{"formula": "Ca2Au3Ga2", "sg": "Cmcm", "case": "(112) surface", "xc": "r2SCAN", "E_vac − E_F [eV]": 3.6}
{"formula": "Sc10Ge3Sb3", "sg": "P-62m", "case": "(10-10) surface plane", "xc": "r2SCAN", "E_vac − E_F [eV]": 4.2}
{"formula": "Ti4WIr3", "sg": "I4/mmm", "case": "(103) surface", "xc": "r2SCAN", "E_vac − E_F [eV]": 3.8}
{"formula": "PbTe2", "sg": "I4/mcm", "case": "(213) surface plane", "xc": "r²SCAN+rVV10", "E_vac − E_F [eV]": 4.9}
{"formula": "Sc2MgSi2", "sg": "P4/mbm", "case": "(201) surface", "xc": "r2SCAN", "E_vac − E_F [eV]": 4.0}
{"formula": "Ti3GaN4", "sg": "Pm-3m", "case": "(110) surface plane", "xc": "r2SCAN", "E_vac − E_F [eV]": 3.4}
{"formula": "AlMn3Sc2", "sg": "C2", "case": "(201) surface plane", "xc": "r2SCAN", "E_vac − E_F [eV]": 3.4}
{"formula": "Ga3NiHf2", "sg": "R-3m", "case": "(11-20) surface plane", "xc": "r2SCAN", "E_vac − E_F [eV]": 4.3}
{"formula": "Y2Rh3Ga5", "sg": "Ibam", "case": "(011) surface", "xc": "r2SCAN", "E_vac − E_F [eV]": 4.0}
{"formula": "WYN2", "sg": "Pnma", "case": "(110) surface plane", "xc": "r²SCAN+rVV10", "E_vac − E_F [eV]": 3.5}
{"formula": "TbFe2Ge2", "sg": "I4/mmm", "case": "(102) surface", "xc": "r2SCAN", "E_vac − E_F [eV]": 3.8}
{"formula": "HgPm4S2", "sg": "Cmcm", "case": "(012) surface plane", "xc": "r²SCAN+rVV10", "E_vac − E_F [eV]": 3.5}